We ran DFT (PBEsol) on neutral N_i in Ta2VPd9 in P4/mmm, #123 (cell size N_atoms = 24) (remark: not the ground state) and found that its density of states within about 0.4 eV of the Fermi level is 0.683 states/eV per atom, its spin polarisation near the Fermi level is 33.18 %, its net spin moment of the cell is 3.831 μB and its largest spin moment on one atom is 1.291 μB.
We ran DFT (PBEsol) on Nb3In in Pm-3n and found that its density of states within about 0.4 eV of the Fermi level is 1.313 states/eV per atom.
We ran HISS on Sn_Si (site 1 of 3) in PtNi2Si3 in R3m, #160 (sublattice concentration 1/12) and found that its density of states within about 0.4 eV of the Fermi level is 0.284 states/eV per atom.
We ran r2SCAN-L on Y4As3Te in P63/mmc and found that its density of states within about 0.4 eV of the Fermi level is 0.267 states/eV per atom.
When In_Zn in MgNi4Zn in F-43m, #216 (sublattice concentration 1/4) is calculated with SG4, the density of states within about 0.4 eV of the Fermi level is 0.976 states/eV per atom.
We ran r2SCAN+D3(BJ)-ATM on neutral Vac_Ba (11-fold site) in Ba2VS4 in P2_1/m, #11 (cell size N_atoms = 28) and found that its density of states within about 0.4 eV of the Fermi level is 0.304 states/eV per atom, its spin polarisation near the Fermi level is 73.29 %, its net spin moment of the cell is 1.999 μB and its largest spin moment on one atom is 0.838 μB.
When Cd_Mg (next to 4 Ir and 10 Mg) in Mg6Ir2Ag in P-3m1, #164 (sublattice concentration 1/24) is calculated with hybrid DFT (HSE06), the density of states within about 0.4 eV of the Fermi level is 0.331 states/eV per atom.
We ran mBEEF on Y_La in LaRuSi2 in P2_1/m, #11 (sublattice concentration 1/8) and found that its density of states within about 0.4 eV of the Fermi level is 0.388 states/eV per atom.